GAM run on tetragonal Ba₂RuHgN (space group P4/mmm) finished: density of electronic states g(E) within roughly 0.2 eV on either side of the Fermi level = 0.603 states/eV per atom, VRH shear modulus G = 24.56 GPa, Young's modulus (Voigt–Reuss–Hill average) = 62.65 GPa, elastic modulus C11 = 76.38 GPa, elastic modulus C12 = 10.78 GPa, elastic modulus C13 = 23.23 GPa
hybrid DFT (HSE06) run on orthorhombic GeSnC (space group Ima2) finished: ΔHf = 0.8 eV/atom